crystal & space group & case & theory & longest distance from W to its first shell of neighbours [Å] & mean transverse strain [%] \\
\hline
WSTe & Pm & -1% uniaxial strain along [010] & r2SCAN+D3(BJ) & 2.908 & 0.308 \\